r2SCAN meta-GGA gives SnCuPt$_{6}$ (space group No. 123) a g(E$_{F}$) of 0.98 per eV per atom. r²SCAN+rVV10 gives SnClF$_{3}$ (space group No. 148) an in-plane effective electron mass m*$_{e}$,∥ of 0.76 m_e, a m*$_{DOS}$ (electrons) of 0.74 m_e, a 300 K effective density of conduction-band states N$_{C}$ of 1.6e+19 cm^-3, an energy separation to the next conduction band of 1.92 eV, an effective mass of a hole (m*$_{h}$) of 13 m_e and a hole DOS mass m$_{dh}$ of 20 m_e. r²SCAN+rVV10 gives InEuAs (space group No. 129) a nearest-neighbour In–As distance of 2.59 Å and a nearest-neighbour Eu–As distance of 2.98 Å. r2SCAN meta-GGA predicts that CuNb2Te4 (space group C2/m) has a resistivity–mean free path product along the worst axis of 46.8 ×10⁻¹⁶ Ω m². r2SCAN meta-GGA gives Zn$_{3}$Mn$_{4}$Ti$_{2}$C$_{3}$ (space group No. 15) a V/N of 12 Å³ per atom. r2SCAN meta-GGA predicts that HfCuSr$_{2}$S$_{5}$ (space group No. 36) has a g(E$_{F}$) of 0.33 per eV per atom. r²SCAN+U+rVV10 gives VCoKCl$_{6}$ (space group No. 5) a Co NQCC (absolute value) of 83.0 MHz, a maximum cobalt nuclear quadrupole resonance (NQR) frequency of 17.6 MHz, a vanadium electric field gradient (V$_{zz}$) of 6.68 ×10²¹ V/m², an EFG asymmetry parameter η at the V site of 0.89, a V NQCC (absolute value) of 8.40 MHz and a maximum vanadium nuclear quadrupole resonance (NQR) frequency of 1.65 MHz. r2SCAN meta-GGA gives ZnIr$_{3}$Sc$_{4}$ (space group No. 139) a volume-normalised absorption cross-section of a small spherical particle in water over 400–700 nm of 21 μm²/μm³ and a volume-normalised absorption cross-section of a small spherical particle in water over 700–1350 nm of 4.6 μm²/μm³.